formula, functional, remark, E_seg relative to the same defect in bulk CoSi2 (negative = bound) [eV]
diffusion of the pair of substitutional Cl and a vacancy on Si sites along the Σ11 (113)[1-10] symmetric tilt grain boundary in fluorite CoSi2, GGA-PBEsol, not checked against measurements, -2.21